Calculated properties

* Al-doped rutile TiO2 with 2 Al replacing Ti and 1 O vacancy per 8 formula units, lowest arrangement found, (101) film at -2% biaxial strain, space group P1, the ideal rutile cell's axes, single domain at 0 K and fixed strain: LDA (remark: the same calculation in r2SCAN+rVV10 missed its lab check; undoped rutile TiO2 comes out much too soft) directionally averaged static relative permittivity εr 42.2, static dielectric constant perpendicular to the film 57.0, εs along a 34.2, total (electronic + ionic) dielectric constant along b 33.2, zero-frequency relative permittivity for E ∥ c 59.3
* t-phase Hf0.5Zr0.5O2 (space group P42/nmc) with 6.25 cation% Si, clamped to the polar phase's (001) plane at -1% biaxial strain, in its own lowest orientation, one quasi-random Hf15Zr15Si2O64 cell: r2SCAN+rVV10 (remark: this method missed its lab check; the tetragonal cell is distorted, and is tetragonal only on average) tr(ε^S)/3 (static, relative) 29.7, clamped out-of-plane static dielectric constant with the c axis lying in the film plane 33.6, ε_min^S (static, smallest principal value) 18.9, median principal value of the static relative permittivity tensor, constant strain 33.2, maximum principal static dielectric constant, strain-clamped 36.9
* polar orthorhombic HfO2 (space group 29) with cation-site Sr at 6.25% and compensating O vacancies on 3.12% of the O sublattice, (001) film at 0% biaxial strain, one quasi-random Hf30Sr2O62 cell: r2SCAN (remark: not checked against measurements) tr(ε^S)/3 (static, relative) 22.0, static dielectric constant normal to the film at fixed strain 23.2, mean high-frequency relative permittivity 4.60, εa at fixed strain (static, long axis) 20.3, ε22^S (static) 22.4, static k value along the polar c axis at fixed strain 23.2
* tetragonal (P42/nmc) HfO2 with Ba on 3.12% of the cation sites and compensating vacancies on 1.56% of the O sites, clamped to the polar phase's (111) plane at 0% biaxial strain, in its own lowest orientation, one quasi-random Hf31BaO63 cell: r2SCAN+rVV10 (remark: this method missed its lab check; the tetragonal cell is distorted, and is tetragonal only on average) tr(ε^S)/3 (static, relative) 29.0, clamped out-of-plane static dielectric constant, with the fourfold axis tilted about 55° from the normal 28.4, ε_min^S (static, smallest principal value) 25.1, median principal value of the static relative permittivity tensor, constant strain 27.7, maximum principal static dielectric constant, strain-clamped 34.1
* periodic stack of TiO2 and SiO2 (001) layers sharing one rutile lattice, 3 and 3 cation planes in turn, stress-free, space group Amm2, the ideal rutile cell's axes a ≤ b, single domain at 0 K and fixed strain: PBEsol (remark: the same calculation in r2SCAN+rVV10 missed its lab check; the cell is polar, so this may be a frozen ferroelectric's response; undoped rutile TiO2 comes out much too soft) directionally averaged static relative permittivity εr 35.1, out-of-plane static relative permittivity 22.6, εs along a 41.4, total (electronic + ionic) dielectric constant along b 41.4, zero-frequency relative permittivity for E ∥ c 22.6
* aluminum-doped TiO2 anatase (2 Al in place of titanium and 1 vacant oxygen site in 16 formula units), lowest arrangement found, stress-free, space group P2/m, the ideal anatase cell's axes a ≤ b, single domain at 0 K and fixed strain: r2SCAN+rVV10 with PBEsol's Born charges and ε∞ (remark: this method missed its lab check; its symmetry isn't settled) directionally averaged static relative permittivity εr 36.2, εs along a 35.5, total (electronic + ionic) dielectric constant along b 50.7, zero-frequency relative permittivity for E ∥ c 22.5
* Be-doped rock-salt MgO (4 Be replacing Mg in 16 formula units), lowest arrangement found, stress-free, space group Pmn21, pseudocubic axes a ≤ b ≤ c, single domain at 0 K and fixed strain: LDA (remark: the same calculation in r2SCAN+rVV10 missed its lab check; r2SCAN+rVV10 misses the rise in permittivity seen in real (Be,Mg)O films) directionally averaged static relative permittivity εr 8.54, εs along a 8.50, total (electronic + ionic) dielectric constant along b 8.50, zero-frequency relative permittivity for E ∥ c 8.62
* polar orthorhombic Hf0.5Zr0.5O2 (space group 29) with cation-site Sr at 3.12% and compensating O vacancies on 1.56% of the O sublattice, (111) film at -3% biaxial strain, one quasi-random Zr16Hf15SrO63 cell: r2SCAN (remark: not checked against measurements) tr(ε^S)/3 (static, relative) 23.0, static dielectric constant normal to the film at fixed strain 25.3, mean high-frequency relative permittivity 4.84, εa at fixed strain (static, long axis) 19.4, ε22^S (static) 23.2, static k value along the polar c axis at fixed strain 26.5
* tetragonal (P42/nmc) HfO2 with Y on 12.5% of the cation sites and compensating vacancies on 3.12% of the O sites, with the dopants filling adjacent cation planes in turn, normal to the polar phase's a axis, stress-free, Hf28Y4O62 cell: LDA (remark: the same calculation in r2SCAN+rVV10 missed its lab check; the tetragonal cell is distorted, and is tetragonal only on average) tr(ε^S)/3 (static, relative) 38.7, ε_min^S (static, smallest principal value) 22.6, median principal value of the static relative permittivity tensor, constant strain 30.5, maximum principal static dielectric constant, strain-clamped 63.0
* anatase polymorph of TiO2 with substitution of 2 Ti by Sb and 2 O by N in every 8 formula units, lowest arrangement found, stress-free, space group Pmm2, the ideal anatase cell's axes a ≤ b, single domain at 0 K and fixed strain: LDA (remark: the same calculation in r2SCAN+rVV10 missed its lab check; functionals disagree over twofold along one direction; functionals disagree on whether it's polar; the cell is polar, so this may be a frozen ferroelectric's response) directionally averaged static relative permittivity εr 43.8, εs along a 40.7, total (electronic + ionic) dielectric constant along b 70.6, zero-frequency relative permittivity for E ∥ c 20.2
* Mg/Nb co-substituted ZrO2 (monoclinic, P21/c) with cation fractions of 3.12% and 6.25%, respectively, stress-free, one quasi-random Zr29Nb2MgO64 cell: PBEsol tr(ε^S)/3 (static, relative) 21.5, ε_min^S (static, smallest principal value) 17.4, median principal value of the static relative permittivity tensor, constant strain 22.6, maximum principal static dielectric constant, strain-clamped 24.6
* La/Ta co-substituted HfO2 (monoclinic, P21/c) with cation fractions of 12.5% and 12.5%, respectively, stress-free, one quasi-random Hf24La4Ta4O64 cell: r2SCAN+rVV10 tr(ε^S)/3 (static, relative) 20.2, ε_min^S (static, smallest principal value) 16.1, median principal value of the static relative permittivity tensor, constant strain 21.3, maximum principal static dielectric constant, strain-clamped 23.4
* polar orthorhombic (Pca21) Hf0.5Zr0.5O2 with uncompensated vacancies on 3.12% of the O sites, (111) film at -2% biaxial strain, one quasi-random Hf16Zr16O62 cell: r2SCAN (remark: not checked against measurements) tr(ε^S)/3 (static, relative) 22.4, static dielectric constant normal to the film at fixed strain 23.7, mean high-frequency relative permittivity 5.28, εa at fixed strain (static, long axis) 19.7, ε22^S (static) 23.8, static k value along the polar c axis at fixed strain 23.6
* t-phase ZrO2 (space group P42/nmc) with 12.5 cation% Ti, stress-free, one quasi-random Zr28Ti4O64 cell: r2SCAN+rVV10 (remark: this method missed its lab check) tr(ε^S)/3 (static, relative) 49.7, ε_min^S (static, smallest principal value) 19.2, median principal value of the static relative permittivity tensor, constant strain 60.8, maximum principal static dielectric constant, strain-clamped 69.2
* periodic stack of TiO2 and SiO2 (110) layers sharing one rutile lattice, 1 and 3 cation planes in turn, stress-free, space group Pmm2, the ideal rutile cell's axes a ≤ b, single domain at 0 K and fixed strain: PBEsol (remark: the same calculation in r2SCAN+rVV10 missed its lab check; its symmetry isn't settled; undoped rutile TiO2 comes out much too soft) directionally averaged static relative permittivity εr 18.7, out-of-plane static relative permittivity 17.2, εs along a 18.7, total (electronic + ionic) dielectric constant along b 18.7, zero-frequency relative permittivity for E ∥ c 18.6
* tetragonal (P42/nmc) Hf0.5Zr0.5O2 with Cd on 9.38% of the cation sites and compensating vacancies on 4.69% of the O sites, stress-free, one quasi-random Zr15Hf14Cd3O61 cell: LDA (remark: the same calculation in r2SCAN+rVV10 missed its lab check; the tetragonal cell is distorted, and is tetragonal only on average; the cell is held, and may deform if free) tr(ε^S)/3 (static, relative) 32.9, ε_min^S (static, smallest principal value) 24.3, median principal value of the static relative permittivity tensor, constant strain 31.3, maximum principal static dielectric constant, strain-clamped 43.1